DFT results

initially bare Al(110), then modified (added F: 6.7 per nm²), recoil ejection of AlF from the surface, kick along the outward normal to the group AlF as a whole with ligands that it shared with its neighbours, which has 7 Al-Al and 1 F-Al bonds to the surface and whose Al lies 3.85 Å below the highest atom, 0.90 nm² cell at 0 K, one trajectory after a recoil of 4.446 eV
functional: r2SCAN molecular dynamics
greatest force pulling the AlF back: 3.08 eV/Å
rise of the AlF at the greatest force: 1.01 Å
angle of its flight from the normal (as the AlF comes clear): 9 degrees
kinetic energy of its lateral motion (as the AlF comes clear): 0.00 eV
kinetic energy of its rotation and vibration (as the AlF comes clear): 0.01 eV
kinetic energy of the slab (as the AlF comes clear): 0.61 eV

rearranged form of amorphous Al2O3 with F, then modified (O replaced by 2 F: 0.9 per nm²), recoil ejection of AlF from the surface, 27.5 eV outward normal kick, whole AlF moiety with shared ligands, anchored by 3 Al-O, 1 Al-F and 1 F-Al bonds, Al 3.95 Å below the highest atom, 1.11 nm² cell, 0 K, 1 trajectory
functional: r2SCAN molecular dynamics
remark: a learned potential made the glass
greatest force pulling the AlF back: 13.45 eV/Å
rise of the AlF at the greatest force: 1.32 Å
angle of its flight from the normal (as the AlF comes clear): 57 degrees
kinetic energy of its lateral motion (as the AlF comes clear): 4.85 eV
kinetic energy of its rotation and vibration (as the AlF comes clear): 0.09 eV
kinetic energy of the slab (as the AlF comes clear): 2.80 eV